Simulation summary

Within HSE06 hybrid DFT, the (10$\bar{1}$0) facet of rhombohedral Sc$_{4}$PdCu$_{2}$Ga [R$\bar{3}$m, rhombohedral] (6.6 Å thick film) is found to have a computed electronic band gap of 0.0 eV.
Within EV93, the (10$\bar{1}$0) facet of trigonal Cs$_{2}$KI$_{3}$ [P$\bar{3}$m1, trigonal] (13.6 Å thick film) is found to have a computed electronic band gap of 3.0 eV.
The (100) facet of monoclinic ordered In$_{2}$S$_{1.5}$Se$_{1.5}$ [C2, monoclinic] (14.7 Å thick film) was studied in HSEsol, where its computed electronic band gap equals 1.1 eV.
monoclinic K$_{2}$S$_{2}$O$_{5}$ [P2$_{1}$/m, monoclinic] was studied in HSE06 hybrid DFT, where its computed electronic band gap equals 4.9 eV.